Computed values

a vacancy of Se in free-standing monolayer InSe
functional: r²SCAN+rVV10
remark: not checked against measurements
formation energy for q = 0 with μ_Se = E(bulk Se): 2.41 eV
neutral-state formation energy at the In-rich chemical potential limit: 1.21 eV
neutral-state formation energy at the Se-rich chemical potential limit: 2.41 eV

hydroxylated monoclinic ZrO2(-111), with 4.5 bridging OH per nm², O atom (in HO2; bonded to O, and to 2 Zr of the surface; accepting an H bond from O) of reacted H2O2 (split into HO2 (on Zr) and H (on O)), coverage 0.75 per nm²
functional: HSE06 ΔSCF on r²SCAN+rVV10 geometries
remark: not checked against measurements; other products may be lower; less sure, as electrons probably drifted into a level that the hole pulls down
chemical shift ΔEb of the O 1s photoelectron line, referred to O attached to H and a second O in gas-phase H2O2: -3.88 eV